1. amorphous In-Ga oxide (In:Ga = 1:2), O atom (bonded to 2 In and 1 Ga at 1.85 to 2.09 Å), defect-free, quenched sample 7: HSE06 on r2SCAN geometries (remark: such values missed their lab check; a learned potential made the glass) oxygen-17 quadrupolar coupling C_Q 5.24 MHz
2. amorphous oxide of Ga and Zn in the atomic ratio 2:1, O atom (bonded to 2 Ga and 1 Zn; 2.55 Å from the defect) at an O vacancy with one H 2.3 Å away (charge -1; as H on metal; the missing O was bonded to 2 Ga and 1 Zn; the metals nearest to the vacant site are Zn at 1.2 Å, Ga at 1.7 Å, Ga at 2.5 Å, Ga at 3.0 Å and Ga at 3.1 Å): HSE06 on r2SCAN geometries (remark: such values missed their lab check; a learned potential made the glass; metals trap two of the electrons) oxygen-17 quadrupolar coupling C_Q 5.38 MHz
3. amorphous oxide of In and Ga in the atomic ratio 2:1, O atom (bonded to 3 In and 1 Ga; 3.58 Å from the defect) at an O vacancy (charge +2; the missing O was bonded to 1 In and 2 Ga; nearest metals Ga at 2.1 Å, Ga at 2.2 Å, In at 2.3 Å, Ga at 3.2 Å and In at 3.5 Å): LAK on r2SCAN geometries (remark: such values missed their lab check; a learned potential made the glass) oxygen-17 quadrupolar coupling C_Q -3.33 MHz
4. amorphous oxide of In and Ga in the atomic ratio 1:5, O atom (bonded to 3 Ga; 3.51 Å from the defect) at interstitial H (charge +1; as a hydroxyl; nearest metals Ga at 2.4 Å, Ga at 2.5 Å, Ga at 2.7 Å, Ga at 2.7 Å and In at 3.5 Å): HSE06 on r2SCAN geometries (remark: such values missed their lab check; a learned potential made the glass; includes a lasting rearrangement of the glass) oxygen-17 quadrupolar coupling C_Q 5.25 MHz